Calculated properties

Compound, Case, Theory, Remark, Forward barrier [eV]
near-interface Si dangling bond with two O and one Si back-bonds at SiO2 on Si(111), "1.4 Å into the amorphous SiO2 from interface 1, total charge 0, reaction: Si• + HF → Si-F + H", LC-ωPBE, "one path at one site in one model; the released atom ends up bonded, not free; not checked against measurements", 0.34